We ran HSE06 + SOC on holes in BaPdSi in P213 and found that its Seebeck coefficient at 900 K (doping 1e+18 per cm³) is 22 μV/K, its Seebeck coefficient at 900 K (doping 1e+19 per cm³) is 22 μV/K, its Seebeck coefficient at 900 K (doping 1e+20 per cm³) is 23 μV/K and its Seebeck coefficient at 900 K (doping 1e+21 per cm³) is 26 μV/K.
We ran HSE06 + SOC on positive charge carriers (holes) in stillwellite-type BaBPO₅ and found that its Seebeck coefficient at 900 K (doping 1e+18 per cm³) is 727 μV/K, its Seebeck coefficient at 900 K (doping 1e+19 per cm³) is 529 μV/K, its Seebeck coefficient at 900 K (doping 1e+20 per cm³) is 330 μV/K and its Seebeck coefficient at 900 K (doping 1e+21 per cm³) is 130 μV/K.
When positive charge carriers (holes) in CeAsO₄F in Pnma is calculated with HSE06 + SOC, the Seebeck coefficient at 900 K (doping 1e+18 per cm³) is 788 μV/K, the Seebeck coefficient at 900 K (doping 1e+19 per cm³) is 589 μV/K, the Seebeck coefficient at 900 K (doping 1e+20 per cm³) is 392 μV/K and the Seebeck coefficient at 900 K (doping 1e+21 per cm³) is 203 μV/K.
We ran r2SCAN + SOC on electron carriers in cubic MgRbF₃ and found that its Seebeck coefficient at 900 K (doping 1e+18 per cm³) is -541 μV/K, its Seebeck coefficient at 900 K (doping 1e+19 per cm³) is -344 μV/K and its Seebeck coefficient at 900 K (doping 1e+20 per cm³) is -161 μV/K.
When electron carriers in BaSrPdO₃ (barium strontium palladium oxide) in C2/m is calculated with r2SCAN + SOC (remark: The undoped crystal's own electrons and holes change the coefficient by 10 μV/K or more up to 10¹⁹ per cm³ at 600 K and up to 10¹⁹ at 900 K, and the second set's often at heavier doping and lower temperature too. Those values hang on the gap, and on giving electrons and holes the same relaxation time. r2SCAN usually makes a gap too narrow. HSE06 gives these bands a gap of 2.01 eV), the Seebeck coefficient at 900 K (doping 1e+18 per cm³) is -275 μV/K, the Seebeck coefficient at 900 K (doping 1e+19 per cm³) is -314 μV/K, the Seebeck coefficient at 900 K (doping 1e+20 per cm³) is -299 μV/K and the Seebeck coefficient at 900 K (doping 1e+21 per cm³) is -116 μV/K.
When electron carriers in Ba₂Mg₃F₁₀ (barium magnesium fluoride) in C2/m is calculated with HSE06 + SOC, the Seebeck coefficient at 900 K (doping 1e+18 per cm³) is -549 μV/K, the Seebeck coefficient at 900 K (doping 1e+19 per cm³) is -352 μV/K and the Seebeck coefficient at 900 K (doping 1e+20 per cm³) is -168 μV/K.
We ran r2SCAN + SOC on electron carriers in Sr₃GeN₃ in R3̄ (remark: The undoped crystal's own electrons and holes change the coefficient by 10 μV/K or more up to 10¹⁹ per cm³ at 600 K and up to 10²⁰ at 900 K, and the second set's often at heavier doping and lower temperature too. Those values hang on the gap, and on giving electrons and holes the same relaxation time. r2SCAN usually makes a gap too narrow. HSE06 gives these bands a gap of 0.79 eV) and found that its Seebeck coefficient at 900 K (doping 1e+18 per cm³) is -54 μV/K, its Seebeck coefficient at 900 K (doping 1e+19 per cm³) is -129 μV/K, its Seebeck coefficient at 900 K (doping 1e+20 per cm³) is -224 μV/K and its Seebeck coefficient at 900 K (doping 1e+21 per cm³) is -79 μV/K.
We ran HSE06 + SOC on positive charge carriers (holes) in CuH₁₀C₁₀P₂O₂I in C2 and found that its Seebeck coefficient at 900 K (doping 1e+18 per cm³) is 676 μV/K, its Seebeck coefficient at 900 K (doping 1e+19 per cm³) is 477 μV/K, its Seebeck coefficient at 900 K (doping 1e+20 per cm³) is 276 μV/K and its Seebeck coefficient at 900 K (doping 1e+21 per cm³) is 60 μV/K.